Simulation summary

When cubic MgLaNi2S6 in Fm-3m is calculated with PET-OMat-S (machine-learned potential), the lowest optical phonon at the zone centre (negative if imaginary) is -226.2 cm⁻¹.
When MnTe in Fm-3m is calculated with DFT (LDA), the magnetic moment is 1.98 μB per atom.
We ran DFT-PBEsol on Ni4GeSi3 in Pm and found that its formation energy is -0.53 eV per atom.
When trigonal AuCu2I3 in P3m1 is calculated with DFT-PBEsol, the hole mass (harmonic mean over directions) is 0.301 m_e.